First-principles data

1. Cs₂KInCl₆ in No. 225, Cd_In, 1 out of 4: DFT (PBEsol) (remark: doubtful) substitution energy 2.51 eV
2. CaB2H8 in P42/m, Mg substituting for Ca, 1 in 4: r2SCAN+D3(BJ)-ATM (remark: doubtful: it includes the strain energy of another functional's geometry) substitution energy 2.15 eV
3. HfCo₄Ag in No. 216, Cu_Ag, 1 out of 4: DFT (r2SCAN) substitution energy -0.18 eV
4. Heusler ZrAu2In in Fm-3m, Zn substituting for Au, 1 in 16: r2SCAN+D3(BJ)-ATM (remark: doubtful) substitution energy 0.98 eV
5. Ti₄Pd₅Zn in No. 123, Au_Pd (site 3 of 3), 1 out of 20: DFT (r2SCAN) substitution energy 0.47 eV
6. delafossite CuInO₂ in No. 166, Lu_In, 1 out of 7: hybrid DFT (HSE06) (remark: doubtful: it includes the strain energy of another functional's geometry) substitution energy -4.92 eV
7. InGeTe in No. 166, Al_In, 1 out of 8: PBEsol+D3(BJ) (remark: doubtful: it includes the strain energy of another functional's geometry) substitution energy -0.22 eV
8. GaAl3As4 in P3m1, Zn substituting for Al (site 2 of 3), 1 in 12: SG4 substitution energy 1.04 eV